Computed values

SrTe2 (space group I4/mcm) by perturbation theory (r2SCAN) → ε_inf specified in the AMSET settings 8.2